Computed values

r²SCAN predicts that Dy₂GaSi [#11] has an atomic volume of 23 A^3/atom.

r²SCAN gives Sc₆As₂S [#12] an atomic volume of 20 A^3/atom.